| Formula | System | Theory | Remark | Result |
|---|---|---|---|---|
| amorphous SiO2 with 4.1 OH per nm² | band of the antisymmetric Si-O stretch of O bonded to two Si (mixed with the O-C stretch of CH3 bonded to O; one mode per cell) at the reacting site after the step O-H* + Si(nPr)(OMe)3 → O-Si(OMe)3* + C3H8, 1.5 nm² cell | DFT-PBEsol | not checked against measurements; one small patch, and a learned potential made the glass; the product may have lower forms; rough, from few k-points | absolute IR intensity A per cell (E ∥ surface, both directions summed) 120 km/mol |
| hydroxylated monoclinic HfO2(-111) with terminal and bridging OH densities of 2.3 and 2.3 nm⁻² respectively | band of the skeletal bend at S bonded to C and three O (the lower in wavenumber of 2 such; 2 modes per cell) at the reacting site after the step OH* + MeSO3H → O3SMe* + H2O, in-plane cell area of 1.3 nm² | rev-vdW-DF2 | not checked against measurements; the product may have lower forms | out-of-plane IR intensity per cell 2.0 km/mol |
| β-Si3N4(0001) with surface densities of 6.0 nm⁻² for NH2 and 6.0 nm⁻² for NH | band of the rock of NH2 bonded to Hf (one mode per cell) at the reacting site after the step N-Hf(NH2)(NEtMe)2* + NH3 → N-Hf(NH2)2(NEtMe)* + HNEtMe (earlier: Hf(NEtMe)4 binds at N-H and loses NEtMe as HNEtMe, then NH3 replaces the grafted group's NEtMe with NH2, releasing HNEtMe), in-plane cell area of 1.5 nm² | r²SCAN+rVV10 | not checked against measurements; the product may have lower forms; less sure, as it couples to atoms that were held | out-of-plane IR intensity per cell 4.2 km/mol |
| amorphous InGaZnO4 surface model (OH coverage = 6.9 nm⁻²) | band of the bend of OH bonded to Ga (the lower in wavenumber of 2 such; one mode per cell) at the reacting site before the step O-H* + WF6 → O-WF5* + HF, in-plane cell area of 1.2 nm² | DFT-PBEsol | not checked against measurements; one small patch, and a learned potential made the glass | out-of-plane IR intensity per cell 23 km/mol |
| adsorbate-free Si(001)-(2x1) | band of the rock of SiH2 bonded to Cl and Si (mixed with the motion of the slab's own bonds; one mode per cell) at the reacting site after the step SiH3Cl(g) → SiH2Cl* + H* (at the two atoms of one dimer (bare Si and bare Si)), in-plane cell area of 2.4 nm² | r²SCAN+rVV10 | not checked against measurements; the product may have lower forms | out-of-plane IR intensity per cell 2.2 km/mol |